Calculations on a complex of an O vacancy and 2 substitutional La (replacing 2 neighboring Hf) close to the amorphous HfO2/amorphous SiO2 interface (within non-crystalline HfO2, 1.2 Å from interface no. 1) with HISS (remark: one site in one model; a nearby site is lower; a lower state of another sort isn't counted; a lower structure may be missing; a hybrid's energy for a metal is a doubtful reference; not checked against measurements) yield a passivation reaction energy (negative if exothermic) exchanging atoms with double hcp La and hcp Hf (Fermi level at mid-gap of amorphous HfO2) of -0.97 eV.